Q: What does WC give for BaCa4Mg (space group P4/mmm)?
A: The mean atomic volume is 39 A^3/atom.

Q: What does PET-MAD-S 1.6+D3(BJ) (machine-learned potential) give for InAlSb2 (space group P-4m2) (+1.6% biaxial strain in the (001) plane, other dimensions held)?
A: The strain energy Es is 5.310 meV atom⁻¹ and the mean in-plane stress σ∥ (positive = tensile) is 1.633 GPa.

Q: What does r2SCAN give for GaB2 (space group P6/mmm)?
A: The electronic DOS in a window of about ±0.2 eV centered on the Fermi energy is 0.147 states/eV per atom.

Q: What does PBEsol+D3(BJ) give for Bi4MgO8 (space group P-1) (remark: doubtful: it includes the strain energy of another functional's geometry)?
A: The formation energy per atom is -1.4 eV atom⁻¹.

Q: What does SevenNet-l3i5 (machine-learned potential) give for Ba2SnPbO6 (space group Fm-3m)?
A: The bulk modulus K is 125 GPa.

Q: What does rSCAN give for AlN (space group R3m) (uniaxial strain ε = -1.6% along [0001])?
A: The strain energy Es is 3.533 meV atom⁻¹ and the uniaxial stress (tension positive) is -6.717 GPa.

Task: estimate the SevenNet-l3i5 (machine-learned potential) result for KRb5SOTe (space group P4mm).
Answer: wavenumber of the lowest-lying optical phonon at the Brillouin zone centre (negative if imaginary) 22.79 1/cm

Task: estimate the r2SCAN result for Cu2EuSrAs2 (space group P-3m1).
Answer: C13 35.18 GPa, C33 94.04 GPa, C44 40.89 GPa, largest local magnetic moment (spin contribution) 6.879 μ_B, Poisson's ratio (Voigt–Reuss–Hill average) 0.217 and longitudinal wave speed cL in a polycrystal 4.421 km s⁻¹

Task: estimate the PBEsol result for Al2GaInSb4 (space group P-4m2) (remark: doubtful).
Answer: electron effective mass 0.04 m0

Task: estimate the HSE06 result for In2V3ZrC2 (space group P3m1) (remark: doubtful: it includes the strain energy of another functional's geometry).
Answer: formation energy per atom -0.5 eV atom⁻¹

Q: What does MACE-MPA-0 (machine-learned potential) give for Li2In2STe3 (space group C2) (remark: without LO-TO splitting)?
A: The highest optical phonon frequency at Γ is 339 1/cm.

Task: estimate the HSE06 result for ordered Mg0.2Cd0.8Te (space group I-4m2) (biaxially strained by -3% in the (001) plane).
Answer: computed band-gap energy 1.8 eV

Q: What does HSE06 give for TiZrMoSi6 (space group P2)?
A: The electronic DOS in a window of about ±0.2 eV centered on the Fermi energy is 0.209 states/eV per atom.

Q: What does rMS-RPBEl give for GaW2C (space group R3m) (biaxially strained by -1.2% in the (0001) plane)?
A: The mean atomic volume is 13 A^3/atom.

Task: estimate the HISS result for MgHgZnSe3 (space group Cm).
Answer: computed smallest direct gap 2.114 eV and hole effective mass mh* harmonically averaged over directions 0.357 m0

Task: estimate the r2SCAN result for VTa3Hf2C6 (space group P-3m1).
Answer: formation energy per atom -0.9 eV atom⁻¹